Computed values

1. Zr3S (010) surface (space group Cmcm), terminated by S over 2 Zr: r²SCAN outward displacement of the outermost S atoms relative to the slab centre -0.19 Å
2. CdBe4Te5 (1110) surface (space group I-4m2), terminated by Te over CdBe4Te3: r2SCAN+rVV10 outward displacement of the outermost Te atoms relative to the slab centre 0.26 Å
3. Sr2ScIrO6 (space group C2/m), (001) surface, ending in half a plane of Sc over O: r²SCAN outward displacement of the outermost Sc atoms relative to the slab centre -0.25 Å
4. K3LiSi4 (010) surface (space group Pnma), terminated by half a layer of Li over K: r²SCAN outward displacement of the outermost Li atoms relative to the slab centre -0.21 Å
5. vysotskite (PdS) (space group P42/m), (101)-oriented surface, terminated by Pd over 2 S: r²SCAN outward displacement of the outermost Pd atoms relative to the slab centre -0.29 Å
6. Zr5AlPb2 (100) surface (space group I4/mcm), terminated by Zr over Pb: r²SCAN outward displacement of the outermost Zr atoms relative to the slab centre -0.32 Å
7. KY(SeO3)2 (001) surface (space group Pnma), terminated by 2 O over Se and Y: r²SCAN outward displacement of the outermost O atoms relative to the slab centre 0.00 Å
8. RhSbS (210) surface (space group P213), terminated by S over S and 2 Rh: r²SCAN outward displacement of the outermost S atoms relative to the slab centre -0.16 Å
9. Pd3Sn4 (001) surface (space group C2/m), terminated by PdSn over Sn: r²SCAN outward displacement of the outermost Sn atoms relative to the slab centre -0.10 Å, outward displacement of the outermost Pd atoms relative to the slab centre -0.14 Å
10. monoclinic SiAs (space group C2/m), (20-1) surface, ending in As over 2 As: r2SCAN+rVV10 outward displacement of the outermost As atoms relative to the slab centre 0.00 Å
11. Rb2AgVS4 (001) surface (space group Fddd), terminated by Rb over 2 S: r2SCAN+rVV10 outward displacement of the outermost Rb atoms relative to the slab centre -0.06 Å
12. YbCuSi (10-12) surface (space group P63/mmc), terminated by CuSi over 2 Yb: r²SCAN outward displacement of the outermost Si atoms relative to the slab centre -0.57 Å, outward displacement of the outermost Cu atoms relative to the slab centre -0.94 Å
13. Fe2Si (space group P-62m), (10-10) surface, ending in Fe over Si, Fe and Fe2Si: r²SCAN outward displacement of the outermost Fe atoms relative to the slab centre -0.16 Å
14. CoTiWO6 (0001) surface (space group P-31c), terminated by half a layer of Co over 3 O: r2SCAN+U outward displacement of the outermost Co atoms relative to the slab centre -0.70 Å
15. BaCaGaF7 (111) surface (space group P2/c), terminated by 4 F over 3 F: r²SCAN outward displacement of the outermost F atoms relative to the slab centre -0.11 Å
16. Sr2Pt2Cd (101) surface (space group Immm), terminated by half a layer of Cd over Sr: r²SCAN outward displacement of the outermost Cd atoms relative to the slab centre -0.15 Å
17. LaSc(PO4)2 (01-12) surface (space group P-3m1), terminated by 2 O over O: r²SCAN outward displacement of the outermost O atoms relative to the slab centre 0.07 Å
18. Cs2WO4 (space group Pnma), (101) surface, ending in 2 O over Cs: r²SCAN outward displacement of the outermost O atoms relative to the slab centre -0.18 Å
19. Cs2IrCl6 (331) surface (space group Fm-3m), terminated by 2 Cl over CsCl: r2SCAN+rVV10 outward displacement of the outermost Cl atoms relative to the slab centre -0.03 Å
20. Ta2S (100) surface (space group Pbcm), terminated by 2 S over Ta: r²SCAN outward displacement of the outermost S atoms relative to the slab centre 0.11 Å
21. tetragonal LaOF (space group P4/nmm), (100) surface, ending in LaOF over LaOF: r²SCAN outward displacement of the outermost La atoms relative to the slab centre -0.16 Å, outward displacement of the outermost O atoms relative to the slab centre -0.05 Å, outward displacement of the outermost F atoms relative to the slab centre -0.09 Å
22. BiAsS3 (001) surface (space group Pnma), terminated by S over Bi: r2SCAN+rVV10 outward displacement of the outermost S atoms relative to the slab centre 0.02 Å
23. Nb2Se3 (10-1) surface (space group P21/m), terminated by Se over Se and Se: r²SCAN outward displacement of the outermost Se atoms relative to the slab centre -0.07 Å
24. Ba3PtS2 (space group Immm), (001) surface, ending in half a plane of BaPt over BaS: r2SCAN+rVV10 outward displacement of the outermost Ba atoms relative to the slab centre -0.22 Å, outward displacement of the outermost Pt atoms relative to the slab centre -0.13 Å
25. CaPd3O4 (100) surface (space group Pm-3n), terminated by half a layer of CaPd2 over PdO4: r²SCAN outward displacement of the outermost Ca atoms relative to the slab centre -0.22 Å, outward displacement of the outermost Pd atoms relative to the slab centre -0.74 Å
26. Sr2Bi2O2Se3 (20-1) surface (space group C2/m), terminated by Se over Bi: r²SCAN outward displacement of the outermost Se atoms relative to the slab centre -0.13 Å
27. LaPdAl4 (001) surface (space group Cmcm), terminated by half a layer of Al over Al and LaPdAl: r²SCAN outward displacement of the outermost Al atoms relative to the slab centre -0.47 Å
28. zircon-type DyCrO4 (101) surface, terminated by O over CrO and O: r²SCAN outward displacement of the outermost O atoms relative to the slab centre -0.06 Å
29. Pb3(PO4)2 (100) surface (space group C2/c), terminated by half a layer of Pb over O: r²SCAN outward displacement of the outermost Pb atoms relative to the slab centre -0.44 Å
30. ScAlGe (010) surface (space group Cmcm), terminated by half a layer of Al over Ge: r²SCAN outward displacement of the outermost Al atoms relative to the slab centre -0.33 Å
31. pyrochlore Gd2Ru2O7 (110) surface, terminated by half a layer of GdRu over 2 O: r²SCAN outward displacement of the outermost Gd atoms relative to the slab centre -0.17 Å, outward displacement of the outermost Ru atoms relative to the slab centre -0.47 Å
32. Ba2AgTeO6 (112) surface (space group I4/m), terminated by O over O and O: r²SCAN outward displacement of the outermost O atoms relative to the slab centre -0.12 Å